NbAu2 (space group Cmcm), Pt substituting for Au, 1 in 24 by r²SCAN → lattice constant a 8.585 Å, lattice constant b 5.021 Å, lattice constant c 4.811 Å, mean distance from the doped site to its 12 nearest neighbours 2.884 Å, change in volume per atom -0.419 %
USbBi (space group P4/nmm) by GGA-PBEsol → lattice constant a 4.341 Å, lattice constant c 8.660 Å, density 11.57 g/cm³, mean distance to the nearest neighbour 3.066 Å, mean distance from Bi to its 12 nearest neighbours 3.386 Å
LaNi2GeN (space group C2/c) by r²SCAN → lattice constant a 3.681 Å, lattice constant b 11.35 Å, lattice constant c 6.987 Å
Li2LaYTe4 (space group P2/m) by r²SCAN → lattice constant a 7.550 Å, lattice constant b 4.456 Å, lattice constant c 7.726 Å
VPt2S4Te2 (space group C2/m) by r2SCAN+D3(BJ) → lattice constant a 18.80 Å, lattice constant b 3.551 Å, lattice constant c 5.836 Å, density 7.060 g/cm³, mean distance to the nearest neighbour 2.453 Å, β of the conventional cell 95.48 °
ZnSnSb2 (space group I-42d), Cu substituting for Sn, 1 in 8 by r²SCAN → lattice constant a 6.278 Å, lattice constant c 12.47 Å, mean distance from the doped site to its 4 nearest neighbours 2.546 Å, change in volume per atom -2.667 %
InGaAl2Sb4 (space group P-42m) by r²SCAN → lattice constant a 7.823 Å, lattice constant c 3.189 Å
YAlI (space group C2/m) by rev-vdW-DF2 → lattice constant a 7.369 Å, lattice constant b 4.256 Å, lattice constant c 11.32 Å, density 4.542 g/cm³, mean distance to the nearest neighbour 2.896 Å, mean distance from Al to its 3 nearest neighbours 2.493 Å
Hf3Ti2Se10, In substituting for Hf (site 2 of 2) in a sheet, 1 in 6 by GGA-PBEsol → lattice constant a 3.622 Å, lattice constant b 15.79 Å, height between the outermost atoms 3.392 Å, mean distance from the doped site to its 6 nearest neighbours 2.752 Å, change in area per atom 0.368 %
BaMn3O6 (space group C2/m) by r²SCAN (remark: not the ground state) → lattice constant a 20.76 Å, lattice constant b 3.971 Å, lattice constant c 5.664 Å
In5Ga3As3Sb5 (space group Cm), Si atom occupying an As lattice site (site 1 of 3), 1 out of 6 by r²SCAN → lattice constant a 29.06 Å, lattice constant b 4.359 Å, lattice constant c 7.643 Å, mean distance from the doped site to its 4 nearest neighbours 2.486 Å, change in volume per atom -0.594 %
Y5ScN6 (space group C2/m) by r²SCAN → lattice constant a 5.924 Å, lattice constant b 10.26 Å, lattice constant c 5.920 Å